At the TASK level, interstitial H near the interface of amorphous Al2O3 on β-Ga2O3(-201) (depth of 5.3 Å in amorphous Al2O3 from interface 1, 1 O neighbor(s) in charge state +1, 2 Al neighbor(s) in charge state -1) (remark: one site in one model; shallow levels aren't counted) shows a stable charge with the Fermi level at the VBM of β-Ga2O3 of 1 e and a stable charge with the Fermi level at the CBM of β-Ga2O3 of -1 e.